DFT results

r2SCAN gives Mg6N2Te3 [#139] a formation energy per atom of -0.89 eV per atom.
r2SCAN predicts that BePt2Si [#225] has a mean atomic volume of 12.8 A^3/atom.
r2SCAN+rVV10, harmonic predicts that Ca2ISb [#166] has a square root of the one-axis MSD of antimony atoms at 298 K from vdW-corrected r²SCAN of 0.114 angstrom.
PBEsol predicts that CuSiZr4 [#97] has a logarithmic average phonon frequency ω_log of 15.0 meV, a London penetration depth λL in the clean limit of 79 nm, a clean-limit coherence length of 119 nm, a superconducting gap variation over the Fermi surface of 37 % and a twice the first moment of the Eliashberg function α²F(ω) of 186 meV².